HSE06@PBE run on PbSSeSn, nanosheet (remark: doubtful) finished: electron affinity = 3.20 eV
WC run on HfN₄Sc₃ in No. 221 (remark: doubtful) finished: density of states within about 0.4 eV of the Fermi level = 0.147 states/eV per atom
DFT-PBEsol run on CsHgSb in No. 194, tin substituting for antimony, doped with 25% tin (remark: doubtful) finished: net spin moment of the cell = 0.418 μB, largest spin moment on one atom = 0.124 μB
DFT-PBE run on GeN₄Si₂ in No. 74, neutral missing germanium atom, 56-atom supercell, referenced to the pure elements finished: formation energy = 6.39 eV
DFT-PBEsol run on NiO in Fm-3m, neutral Li interstitial, 32-atom cell (remark: doubtful: the cells may be in different spin or electronic states, so their differences needn't come from the stated change) finished: density of states within about 0.4 eV of the Fermi level = 0.477 states/eV per atom, spin polarisation near the Fermi level = -14.84 %, net spin moment of the cell = 13.93 μB, largest spin moment on one atom = 1.311 μB
DFT-PBE run on IKO₄ in No. 88 finished: lattice constant a = 5.889 Å [expt.: a = 5.731, c = 12.605 Å (scheelite, 303 K, X-ray powder diffraction)]
DFT-PBE run on Zr2S3Se, sheet finished: electron affinity = 5.27 eV
DFT-PBE run on zirconium titanate in No. 26, (110) face, 7.1 Å thin film finished: ionization potential = 7.45 eV
DFT-r2SCAN run on InN₄Sc₃ in No. 123, carbon substituting for nitrogen (next to 1 In and 5 Sc), 1-in-16 replacement finished: substitution energy = 3.93 eV
LDA+SOC run on Cs2MgCdBr6 in P-3m1 finished: mean electron effective mass = 0.38 electron masses
DFT (LDA) run on As₄Ni₈TiZr in No. 65 (remark: doubtful: it includes the strain energy of another functional's geometry) finished: energy of mixing from ZrNi4As2 and TiNi4As2 in the P42/mnm structure = -2.037 meV/atom
PET-OMat-S (machine-learned potential) run on wadsleyite (magnesium orthosilicate), neutral lithium in an interstitial position, 28-atom supercell, referenced to the pure elements finished: formation energy = 1.46 eV